Simulation summary

KMgSb [P4/nmm, No. 129] by PBEsol => K0 24 GPa
FrBiCl6 [R-3, No. 148] by r2SCAN => lowest ω_opt(Γ) (< 0 if imaginary) 34.98 1/cm, mean electronic dielectric constant ε∞ 3.409, orientationally averaged refractive index in the long-wavelength limit 1.846
HfIn5 [Cmmm, No. 65] by RPA@r2SCAN => formation energy from the elements 0.02 eV/atom
Cu2InBS4 [I-4, No. 82] by r2SCAN-L => formation energy from the elements -0.50 eV/atom
In2O3 (indium sesquioxide) [C2/m, No. 12], with the lattice vectors of Y2O3 by r2SCAN => average nearest-neighbor distance 2.174 Å, average distance from the In site to the atoms in its nearest-neighbour shell 2.348 Å
MgYCuZn [F-43m, No. 216] by r2SCAN => electronic density of states near the Fermi level (within about 0.2 eV) 0.495 states/eV per atom, avg. Fermi velocity vF 5.665 10⁵ m/s
ordered Ti0.25Zr0.75S1.25Se0.75 [P3m1, No. 156] by rVV10 => formation energy from the elements -1.47 eV/atom
NaBaP [P4/nmm, No. 129] by vdW-DF3-opt2 => formation energy from the elements -0.82 eV/atom
TiS (titanium(II) sulfide) [P6_3/mmc, No. 194], shear strain of +4.5% between the [11-20] and [1-100] directions by HSE06 => calculated bandgap 0.00 eV
Ca3N2 (calcium nitride) [P-3m1, No. 164], -2.4% (10-10) biaxial strain by SOGGA (remark: without LO-TO splitting) => highest optical phonon frequency at Γ 420 1/cm
Ti2MoAlN2 [Imm2, No. 44], pressure: 16 GPa by r2SCAN (remark: without LO-TO splitting) => highest optical phonon frequency at Γ 725 1/cm
ordered Cs0.5Rb0.5AgBr0.5Cl1.5 [Cm, No. 8] by r2SCAN => calculated smallest valence-to-conduction band gap at the same k-point 2.832 eV